r2SCAN+rVV10 predicts that F-43m ZnS(110) on P-1 In4Sn3O12(100) has a work of separation of 0.842 J/m², a shortest distance across of 1.94 Å and an interface dipole of 0.663 eV. r2SCAN+rVV10 gives an YScO3 (100)/Cu3VS4 (110) junction a work of separation of 1.17 J/m², a shortest distance across of 1.86 Å and an interface dipole of 0.274 eV. r2SCAN with HSE06 band edges predicts that Cr3Ge on Ge(001) has an electron barrier of 0.523 eV and a hole barrier of 0.130 eV. r2SCAN+rVV10 with HSE06 band edges gives NaI (100)/HgCdTe2 (001) [zincblende (100)] a valence offset (film less substrate) of -1.34 eV and a conduction offset (film less substrate) of 2.70 eV. r2SCAN+rVV10 with HSE06 band edges predicts that P63mc MgTe(10-10) on P63mc CdSe(11-20) has a valence offset (film less substrate) of -0.0148 eV and a conduction offset (film less substrate) of 1.64 eV. r2SCAN+rVV10 gives a HfSiS (001)/hexagonal CdSe (10-10) junction a shortest distance across of 2.95 Å and an interface dipole of -0.137 eV. r2SCAN+rVV10 with HSE06 band edges gives a Mg (0001) contact to Mg2PN3 (100) (remark: this method failed a lab check: a barrier's change between two metals on one substrate) an electron barrier of 2.97 eV and a hole barrier of 2.18 eV. r2SCAN with hybrid band edges predicts that the 4H-SiC/Mg0.7Al0.3O0.84N0.21 interface (remark: a learned potential made the glass) has a hole barrier of 1.78 eV. r2SCAN+rVV10 with HSE06 band edges predicts that P42/mnm RuIn3(100) on Pna21 ZnSiN2(010) has a valence offset (film less substrate) of 2.17 eV and a conduction offset (film less substrate) of -2.15 eV. r2SCAN+rVV10 gives a FeNi3 (111)/rhombohedral Al2O3 (0001) junction a shortest distance across of 2.09 Å and an interface dipole of 0.906 eV. r2SCAN+rVV10 gives Pm-3m Rb3AuO(100) on Fm-3m BaTe(100) a work of separation of 0.564 J/m², a shortest distance across of 2.35 Å and an interface dipole of -2.07 eV. r2SCAN+rVV10 with HSE06 band edges predicts that GaP (110)/Na2O (110) has a valence offset (film less substrate) of 2.56 eV and a conduction offset (film less substrate) of 1.18 eV.